DFT results

crystal & case & functional & remark & harmonic band position averaged over modes with intensities as weights [cm^-1] \\
\hline
hydroxylated (101) face of α-cristobalite SiO₂ with 4.9 OH nm⁻² present as single silanols & band of the C-C stretch of CH bonded to two C and Ru (mixed with the bend of CH bonded to two C and Ru; the higher in wavenumber of 2 such; 2 modes per cell) at the reacting site before the step O-Ru(C5H5)* + H2O → O-Ru(OH)* + CpH (earlier: RuCp2 binds at O-H and loses Cp as CpH), computational cell 1.6 nm² in area & rev-vdW-DF2 & such values missed their lab check in r2SCAN+rVV10 & 1341 \\